Computed values

| Crystal | Space group | System | Functional | Remark | Result |
|---|---|---|---|---|---|
| Nb2Sc6C7 | P4_332, cubic | (100)-oriented surface | r2SCAN meta-GGA | - | work function 3.77 eV |
| ordered TaPtIn0.75Ga0.25 | P-43m, cubic | (100)-oriented surface | r²SCAN+rVV10 | may be polar | surface energy 2.44 J/m2 |
| V2Cu2O7 | Fdd2, orthorhombic | - | r2SCAN meta-GGA | - | calculated least direct gap 1.43 eV |
| Tc3Ge5 | P-4n2 | - | r2SCAN meta-GGA | - | magnetic moment 0.12 μB/atom |
| Cs5Rb10Cu15SbO4(AsO4)9 | Cm | (150) surface | r2SCAN meta-GGA | may be polar | surface energy 0.51 J/m2 |
| Rb2Si4O9 | P63/m | - | r²SCAN+rVV10 | - | volume 12.4 Å³/atom |
| ZnLiKGeP4 | I-4, tetragonal | - | r2SCAN meta-GGA | - | volume 23.4 Å³/atom |
| Al6CON4 | P21 | - | r2SCAN meta-GGA | - | magnetic moment 0.00 μB/atom |
| Li12Hg5CdSi6O24 | Pm | interstitial H | the study of a defect in HSE06 (with r²SCAN's lattice and size correction) | - | formation energy of interstitial H⁺ at the valence-band top, from H2 gas, by HSE06 -1.51 eV |
| Ta20C16N4H | P1 | no spin | r2SCAN meta-GGA | - | volume 10.9 Å³/atom |
| La3ZnAlSeS6 | P63 | - | r²SCAN+rVV10 | - | formation energy -1.99 eV/atom |
| Th2NaO2Te2Cl | I4/mmm, tetragonal | - | the study of doping limits (r²SCAN+rVV10, against HSE06's band edges) | - | p-type doping limit above the valence-band top 1.19 eV |
| TiMo2Ga2B4 | Immm | - | r2SCAN meta-GGA | - | density 7.39 g/cm³; energy above competing phases 35 meV/atom; cohesive energy 5.73 eV/atom; states at Fermi level 0.15 per eV per atom |
| CoFe3Si4 | R3, rhombohedral | - | r2SCAN meta-GGA | - | density 6.52 g/cm³; energy above competing phases -2 meV/atom; cohesive energy 5.01 eV/atom; states at Fermi level 0.40 per eV per atom |
| Sc2CdSeS3 | R-3m, rhombohedral | - | r²SCAN+rVV10 | - | volume 22.8 Å³/atom |
| AlF4 | I4_1/amd, tetragonal | - | r2SCAN meta-GGA | - | formation energy -3.11 eV/atom |